First-principles data

Calculations on NbPdZn2 (P4/mmm) with r2SCAN meta-GGA yield a volume of 14.9 Å³ per atom. With optB88-vdW, we obtain for TiMnFeGa (F-43m) a volume of 12.6 Å³ per atom. Calculations on Cu4Bi2O (I4/mmm) with r2SCAN+rVV10 yield a volume of 15.9 Å³ per atom. With r2SCAN meta-GGA, we obtain for Hf5Au4In3 (P-43m) a volume of 22.5 Å³ per atom. Calculations on ZnAuF3 (P-1) with r2SCAN meta-GGA yield a volume of 13.2 Å³ per atom. With r2SCAN meta-GGA, we obtain for La2Ge2VN5 (P2_12_12_1) a volume of 15.8 Å³ per atom. Calculations on YAlSiO5 (P2_1/c) with r2SCAN meta-GGA yield a volume of 13.4 Å³ per atom. With r2SCAN meta-GGA, we obtain for MnGaSi (P4/mmm) a volume of 13.9 Å³ per atom. With r2SCAN meta-GGA, we obtain for MgGa4O2 (C2/m) (no spin) a volume of 15.6 Å³ per atom. With r2SCAN meta-GGA, we obtain for Cu3SiO3 (Pmma) a volume of 11.1 Å³ per atom. With r2SCAN+rVV10, we obtain for Ru2AgP3 (Cmc21) (no spin) a volume of 14.7 Å³ per atom. With r2SCAN+U, we obtain for Cs2Cu3SbF11 (Cm) a volume of 16.7 Å³ per atom. With r2SCAN meta-GGA, we obtain for K4BN2Cl (P21/m) a volume of 24.2 Å³ per atom. With r2SCAN+U, we obtain for CrRh3O6 (P2/c) a volume of 10.2 Å³ per atom. Calculations on K4AgCuSiF12 (Immm) with r2SCAN+U+rVV10 yield a volume of 14.6 Å³ per atom. With r2SCAN meta-GGA, we obtain for BaGa2MoS6 (P6_3/mcm) a volume of 24.9 Å³ per atom.